| Formula | Space group | Case | measured | Functional | Remark | E<sub>form</sub> [eV/atom] |
|---|---|---|---|---|---|---|
| SnHfSiO<sub>6</sub> | P2, no. 3 | - | - | MACE-MPA-0 (machine-learned potential) | - | -2.60 |
| 1T-PdTe<sub>2</sub> | - | - | formation enthalpy -75.75 kJ/mol (298.15 K, solution calorimetry) | DFT-r2SCAN | doubtful: it includes the strain energy of another functional's geometry | -0.33 |
| SnPbO2 | - | sheet | - | MACE-MPA-0 (machine-learned potential) | - | -1.34 |
| WPt<sub>3</sub> | I4/mmm, no. 139 | - | - | DFT-PBEsol | doubtful: it includes the strain energy of another functional's geometry | -0.28 |
| Zn6P3I2Br | P31m | - | - | DFT-PBE | doubtful: it includes the strain energy of another functional's geometry | -0.38 |
| violarite (FeNi<sub>2</sub>S<sub>4</sub>) | Fd-3m, no. 227 | - | - | SevenNet-l3i5 (machine-learned potential) | - | -0.39 |
| BaSrMn<sub>2</sub>O<sub>6</sub> | P-6m2, no. 187 | - | - | DFT-r2SCAN | not the ground state; doubtful: it includes the strain energy of another functional's geometry | -2.55 |
| 2H-MoTe2 | P63/mmc | sheet, 1 layer | - | DFT (LDA) | doubtful: it includes the strain energy of another functional's geometry | -0.24 |